The point defect Sb(Si) (site 3 of 4) in ordered Ge₀.₂Si₀.₈ (R3̄m, #166) (1 in every 32 substituted) was studied in GGA-PBEsol, where its calculated widest band gap in the vicinity of the Fermi level equals 0.206 eV and its calculated electronic gap between occupied and empty levels equals 0.000 eV. When Ge0.2Si0.8 (alloy, amorphous) is measured, the optical gap is 1.62 eV (film, hydrogenated (a-Si1-xGex:H), glow discharge).
TiSiC2 (Cm) was studied in GGA-PBEsol, where its calculated widest band gap in the vicinity of the Fermi level equals 0.610 eV and its calculated electronic gap between occupied and empty levels equals 0.610 eV.